DFT results

At the B3LYP-D4/C-PCM level, the first transition state in the aqueous cleavage of the Si-O bond of Si(NH2)2(OH)-OSiH3 (a cluster model of silicon oxynitride) by HF2⁻ (3 further explicit waters, etchant at 1 mol/L, associative path; at this point: Si-F forms) shows a Si-O distance (bond to the leaving group) of 1.633 Å, a magnitude of the imaginary frequency of 90 cm-1, a Si-F distance (forming bond) of 2.506 Å and an angle between the forming bond and the bond to the leaving group of 175 degrees.
According to B3LYP-D4/C-PCM, the first transition state in the aqueous cleavage of the Si-O bond of Si(OH)3-OSiF3 (a cluster model of SiO2) by acid hydrolysis with H3O⁺ (3 further explicit waters, etchant at 1 mol/L, associative path; at this point: Si-O forms) has a Si-O distance (bond to the leaving group) of 1.684 Å, a magnitude of the imaginary frequency of 136 cm-1, a Si-O distance (forming bond) of 2.355 Å and an angle between the forming bond and the bond to the leaving group of 178 degrees.
According to B3LYP-D4/C-PCM, the second transition state in the aqueous cleavage of the Si-O bond of SiH(OH)2-OSiH3 (a cluster model of hydrogen silsesquioxane) by F⁻ (3 further explicit waters, etchant at 1 mol/L, associative path; at this point: Si-O breaks) has a Si-O distance (bond to the leaving group) of 2.479 Å and a magnitude of the imaginary frequency of 93 cm-1.
According to B3LYP-D4/C-PCM, the first transition state in the aqueous cleavage of the Si-O bond of Si(CH3)(OH)2-OSiH3 (a cluster model of a low-k organosilicate) by HF with HCl (3 further explicit waters, etchant at 1 mol/L, its parts already together, associative path; at this point: Si-F forms and 2 H transfers) has a Si-O distance (bond to the leaving group) of 1.631 Å, a magnitude of the imaginary frequency of 260 cm-1, a Si-F distance (forming bond) of 2.169 Å and an angle between the forming bond and the bond to the leaving group of 85 degrees.
At the PBE0-D3(BJ) level, gaseous Si(OtBu)4 shows a Si-O distance (centre to ligand) of 1.625 Å, an intrinsic atomic orbital charge on the central Si of 1.76 e and a Bader charge on the central Si of 3.28 e.
At the B3LYP-D4/C-PCM level, the first transition state in the aqueous cleavage of the Si-O bond of SiH-O at a corner of the cage Si4O6, whose other corners bear H (a cluster model of hydrogen silsesquioxane) by H3PO4 (3 further explicit waters, etchant at 1 mol/L, associative path; at this point: Si-O forms) shows a Si-O distance (bond to the leaving group) of 1.673 Å, a magnitude of the imaginary frequency of 72 cm-1, a Si-O distance (forming bond) of 2.180 Å and an angle between the forming bond and the bond to the leaving group of 84 degrees.
According to ωB97X-D3(BJ), gaseous Si(OMe)2(OEt) (name: ethoxodimethoxosilicon) has a Si-O distance (center to ligand) of 1.643 Å, a smallest O-Si-O angle of 108 degrees and a largest O-Si-O angle of 109 degrees.
At the B3LYP-D4/C-PCM level, the second intermediate in the aqueous cleavage of the Si-O bond of SiF3-OSi(OH)2F (a cluster model of SiO2) by water (helped by H3PO4) (3 further explicit waters, etchant at 1 mol/L, associative path; at this point: adduct) shows a Si-O distance (bond to the leaving group) of 1.651 Å.
According to B3LYP-D4/C-PCM, the first intermediate in the aqueous cleavage of the Si-O bond of Si(OH)2-O in the ring Si(OH)2O(Si(OH)2O)3 (a cluster model of SiO2) by HF with H3O⁺ (3 further explicit waters, etchant at 1 mol/L, its parts already together, associative path; at this point: adduct) has a Si-O distance (bond to the leaving group) of 1.648 Å, a Si-F distance (new bond) of 1.725 Å and an angle between the new bond and the bond to the leaving group of 93 degrees.
At the ωB97X-D3(BJ) level, the product complex of the gas-phase silylation MoO2(acac)2 + Si2H6 → MoO2(SiH3)(acac) + SiH3OC(CH3)(CHC(CH3)(O)) (singlet; acac: acetylacetonate) shows a Si-O distance (bond that the reaction forms) of 1.69 Å and a Si-O Mayer bond order (bond that the reaction forms) of 1.13.
According to B3LYP-D4/C-PCM, the intermediate in the aqueous cleavage of the Si-O bond of Si(OSiH3)2F-OSiH3 (a cluster model of SiO2) by OH⁻ with N(CH3)4⁺ (3 further explicit waters, etchant at 1 mol/L, its parts already together, associative path; at this point: adduct) has a Si-O distance (bond to the leaving group) of 1.743 Å.
According to B3LYP-D4/C-PCM, the intermediate in the aqueous cleavage of the Si-O bond of Si(CH2Cl)(OH)2-OSiH3 (a cluster model of a low-k film or a silane's monolayer) by OH⁻ (3 further explicit waters, etchant at 1 mol/L, associative path; at this point: adduct) has a Si-O distance (bond to the leaving group) of 1.801 Å.
According to B3LYP-D4/C-PCM, the second intermediate in the aqueous cleavage of the Si-O bond of Si(OH)3-OSi(OH)3 (a cluster model of SiO2) by water (helped by acetic acid) (3 further explicit waters, etchant at 1 mol/L, associative path; at this point: adduct) has a Si-O distance (bond to the leaving group) of 2.006 Å.
At the B3LYP-D4/C-PCM level, the second transition state in the aqueous cleavage of the Si-O bond of Si(OH)2F-OSi(OH)3 (a cluster model of SiO2) by acetic acid (3 further explicit waters, etchant at 1 mol/L, associative path; at this point: H transfer) shows a Si-O distance (bond to the leaving group) of 1.824 Å and a magnitude of the imaginary frequency of 571 cm-1.
According to B3LYP-D4/C-PCM, the intermediate in the aqueous cleavage of the Si-O bond of Si(OH)3-OSiH3 (a cluster model of SiO2) by acid hydrolysis with H3O⁺ (1 further explicit water, etchant at 1 mol/L, associative path; at this point: adduct) has a Si-O distance (bond to the leaving group) of 1.810 Å.
According to B3LYP-D4/C-PCM, the first intermediate in the aqueous cleavage of the Si-O bond of SiF3-OGe(OH)3 (a cluster model of SiGe's oxide) by HF (3 further explicit waters, etchant at 1 mol/L, associative path; at this point: adduct) has a Si-O distance (bond to the leaving group) of 1.652 Å.
According to B3LYP-D4/C-PCM, the third intermediate in the aqueous cleavage of the Si-O bond of SiF3-OSi(OH)3 (a cluster model of SiO2) by NH2O⁻ (3 further explicit waters, etchant at 1 mol/L, associative path; at this point: adduct) has a Si-O distance (bond to the leaving group) of 1.738 Å.
According to B3LYP-D4/C-PCM, the intermediate in the aqueous cleavage of the Si-O bond of Si(CH3)(OH)2-OSiH3 (a cluster model of a low-k organosilicate) by H3PO4 with H3O⁺ (3 further explicit waters, etchant at 1 mol/L, its parts already together, associative path; at this point: adduct) has a Si-O distance (bond to the leaving group) of 1.717 Å.
According to B3LYP-D4/C-PCM, the second transition state in the aqueous cleavage of the Si-O bond of Si(CH2SiH3)(OH)2-OSiH3 (a cluster model of a low-k film or a silane's monolayer) by water (3 further explicit waters, in pure water, associative path; at this point: Si-O breaks and H transfer) has a Si-O distance (bond to the leaving group) of 1.896 Å and a magnitude of the imaginary frequency of 224 cm-1.
According to B3LYP-D4/C-PCM, the second intermediate in the aqueous cleavage of the Si-O bond of Si(NHSiH3)(OSiH3)(OH)-OSiH3 (a cluster model of silicon oxynitride) by HF2⁻ (3 further explicit waters, etchant at 1 mol/L, associative path; at this point: adduct) has a Si-O distance (bond to the leaving group) of 1.897 Å, a Si-F distance (new bond) of 1.714 Å and an angle between the new bond and the bond to the leaving group of 178 degrees.
At the B3LYP-D4/C-PCM level, the first intermediate in the aqueous cleavage of the Si-O bond of Si(OH)2F-OSi(OH)3 (a cluster model of SiO2) by water (helped by H2SO4) (3 further explicit waters, etchant at 1 mol/L, its parts already together, associative path; at this point: adduct) shows a Si-O distance (bond to the leaving group) of 1.650 Å.
According to B3LYP-D4/C-PCM, the fourth transition state in the aqueous cleavage of the Si-O bond of Si(OSiH3)F2-OSiH3 (a cluster model of SiO2) by water (helped by NH4⁺) (3 further explicit waters, etchant at 1 mol/L, associative path; at this point: Si-O breaks) has a Si-O distance (bond to the leaving group) of 2.280 Å and a magnitude of the imaginary frequency of 152 cm-1.
According to B3LYP-D4/C-PCM, the second intermediate in the aqueous cleavage of the Si-O bond of Si(OH)-O at a corner of the prism Si6O9, on the edge between its two triangles, whose other corners bear H (a cluster model of SiO2) by HF (3 further explicit waters, etchant at 1 mol/L, associative path; at this point: adduct) has a Si-O distance (bond to the leaving group) of 2.000 Å, a Si-F distance (new bond) of 1.686 Å and an angle between the new bond and the bond to the leaving group of 176 degrees.
According to ωB97X-D3(BJ), the protolytic elimination of HCl from SiCl4 + CH3OH to form SiCl3OCH3 in the gas phase has a Si-O distance (new bond in the first product) of 1.61 Å, a Si-O Mayer bond order (new bond in the first product) of 1.29, a Hirshfeld charge on the Si in the first product of 0.40 e, a H-Cl distance (new bond in the second product) of 1.28 Å and a H-Cl Mayer bond order (new bond in the second product) of 0.99.